Computed values

Crystal  Space group  System  Theory  Remark  Result  measured
Ti₂AlC MAX phase  P6₃/mmc  -  RPBE + Boltzmann transport  the same calculation in r2SCAN missed its lab check  phonon-limited electrical resistivity along a at 295 K 9.09 μΩ·cm; electrical resistivity due to phonon scattering at 295 K, current along c 37.0 μΩ·cm; phonon-limited electrical resistivity at 295 K, averaged over directions 12.1 μΩ·cm  -
R-type WSi₂N₄ bilayer with AbBcBbA BcCaCcB stacking  -  stacking read from the bottom up, capitals denote anions, electrostatically doped in a symmetric double-gate geometry, carrier temperature 300 K, ions clamped  rev-vdW-DF2 with spin-orbit coupling  not checked against measurements  layer-resolved hole fraction (layer 1 from the bottom, n_h = 3×10¹³ cm⁻²) 0.60; layer-resolved hole fraction (layer 2 from the bottom, n_h = 3×10¹³ cm⁻²) 0.40; layer-resolved hole fraction (layer 1 from the bottom, n_h = 1×10¹³ cm⁻²) 0.74; layer-resolved hole fraction (layer 2 from the bottom, n_h = 1×10¹³ cm⁻²) 0.26; layer-resolved hole fraction (layer 1 from the bottom, n_h = 0.3×10¹³ cm⁻²) 0.87; layer-resolved hole fraction (layer 2 from the bottom, n_h = 0.3×10¹³ cm⁻²) 0.13  -
a-HfO₂ (6.7 OH/nm²)  -  tetrakis(tert-butoxo)hafnium adsorbed on a full inhibitor layer of aniline (bound by aniline + OH* → C6H6N* + H2O; 4.2 per nm²), 1.19 nm² of surface per supercell  transition-state theory on ωB97M-V//r2SCAN+rVV10  not checked against measurements; crowded by its periodic images; one patch of a glass that a learned potential made; with estimated vibrations  activation energy for molecular desorption from the Arrhenius equation at 250 °C 1.09 eV; log10(k_des/s⁻¹) for molecular desorption at 150 °C 7.8; log10(k_des/s⁻¹) for molecular desorption at 250 °C 10.3; log10(k_des/s⁻¹) for molecular desorption at 350 °C 12.0  -
Pd₅InP (palladium indium phosphide)  P4/mmm  -  r2SCAN meta-GGA  -  lattice constant a 3.948 Å; c lattice constant 6.963 Å  a = 3.928, c = 6.917 Å (tetragonal)
the gas-phase reaction TiCpH(OMe)2 → TiCp(OMe) + MeOH  -  -  transition-state theory on ωB97M-V//PBE0-D3(BJ)  not checked against measurements; spin-contaminated; the products need a change of spin  log10 k_uni (s⁻¹) in the high-pressure limit at 200 °C -10.0; log10 k_uni (s⁻¹) in the high-pressure limit at 300 °C -5.8; log10 k_uni (s⁻¹) in the high-pressure limit at 400 °C -2.8  -
PF₂O* → PF₂* + O* on Mo(110)  -  -  rev-vdW-DF2  -  length of the breaking O-P bond in the transition state 2.13 Å; absolute value of the transition-state imaginary frequency, frozen slab 231 1/cm; net Bader charge of the adsorbate at the transition state -1.24 e; ΔE_ZPE‡ for the forward reaction -0.05 eV  -
bare Ru(0001) versus methylated amorphous SiO2 (a model of SiOCH), with 2.8 Si-CH3 and 1.4 OH per nm²  -  initial uptake of bis(ethylcyclopentadienyl)ruthenium after the inhibitor trimethylamine (100 Pa; a layer with a one-molecule gap in each cell wherever it stays), precursor at 10 Pa  transition-state theory on optB88-vdW//r2SCAN+rVV10 (no better than guessing on published processes)  r2SCAN+rVV10 missed its lab check on sticking probabilities; first steps on ideal surfaces, not a film's selectivity; one patch of a glass that a learned potential made; the slab may have a lower form; this approach missed its lab check on selectivity; uptake on Ru(0001) may be too high; uptake on SiOCH may be too high  log10(R_Ru(0001)/R_SiOCH) for uptake at 250 °C 14.7; log10(R_Ru(0001)/R_SiOCH) for uptake at 350 °C 12.2  -
(0001) face of β-Si₃N₄ with 6.0 × 10¹⁴ NH₂/cm² and 6.0 × 10¹⁴ NH/cm²  -  recoil ejection of NH2 from the surface, whole NH₂ group kicked along the outward surface normal, 1 N–Si bond to the surface, group's N atom 0.86 Å below the topmost atom, 1.50 nm² cell, 0 K  r2SCAN meta-GGA  -  nitrogen–silicon bond length to the surface before the kick 1.73 Å; mean N-H bond length within the group (before the kick) 1.01 Å; net Bader (AIM) charge on the group in the pre-recoil state -0.77 e; atoms-in-molecules (AIM) charge on the kicked N before the impulse -1.65 e; average net atomic charge (Bader) per Si atom bonded to it before the recoil is applied 3.08 e  -
Mo₅Si₃ (molybdenum silicide)  I4/mcm  Si on the Mo site, Mo 4b site  PBEsol + dilute-defect thermodynamics  not checked against measurements  effective defect formation energy in the stoichiometric compound at low temperature 1.48 eV  -
an extra Sb atom in amorphous SiO2  -  mean over cells' lowest sites  HSE06 on r2SCAN geometries  not checked against measurements; a learned potential made the glass  transition level ε(3+/2+) measured from the VBM 1.39 eV; transition level ε(2+/+) measured from the VBM 2.21 eV; transition level ε(+/0) measured from the VBM 3.56 eV; transition level ε(0/-) measured from the VBM 5.98 eV  -
gaseous Ge(SiH3)2  -  name: bis(silyl)germanium  CCSD(T)//ωB97X-D3(BJ)  not checked against measurements  ionization energy (adiabatic) 7.85 eV; EA (vertical) 1.76 eV; adiabatic electron affinity (EA_a) 1.99 eV; vertical electron detachment energy of the anion 2.15 eV  -
gaseous [PbI2]2  -  -  PBE0-D3(BJ)  -  shortest center-to-ligand Pb-I distance 2.834 Å; maximum Pb-I distance between the central atom and its ligands 3.066 Å; q_IAO of the central Pb 0.49 e; net Bader charge on the Pb center 0.95 e; spacing between the two central atoms 3.898 Å  -
wurtzite Al0.67Sc0.33N with Si on 6.25% of the cation sites and compensating vacancies on 2.08% of the cation sites  -  stress-free, one quasi-random Al28Sc16Si3N48 cell  HSE06 hybrid DFT  this method missed its lab check  calculated E_g (counting any defect levels) 3.76 eV  -
the gas-phase ligand exchange Al(CH3)3 + AlI3 → Al(CH3)2I + Al(CH3)I2  -  -  ωB97X-D3(BJ)  -  ΔS of reaction at 1 bar and 298 K 27.5 J/(mol K); ΔZPVE from reactants to products 2.0 kJ mol⁻¹  -
bare TiN(100)  -  reaction Hf(MeCp)2Me(OMe) → Hf(MeCp)2Me* + OMe* (Hf(MeCp)2Me(OMe) = methoxo(methyl)bis(methylcyclopentadienyl)hafnium), 1.16 nm² cell  rev-vdW-DF2//r2SCAN+rVV10  not checked against measurements  reaction energy from the separated reactants to the adsorbed products, with the surface annealed -0.92 eV  -
the reaction Ir(EtCp)(cod)* → Ir(cod)* + (EtCp)* on Ir(111) precovered with 3.7 NH per nm²  -  1.61 nm² cell, cod: 1,5-cyclooctadiene  r2SCAN+rVV10//rev-vdW-DF2  the same calculation in rev-vdW-DF2 missed its lab check on clean surfaces' barriers; the search may have missed a lower arrangement of the layer; any barrier to entering the layer is left out; the saddle is mainly another motion than the bond's breaking  transition-state energy relative to the gas-phase reactant -0.04 eV  -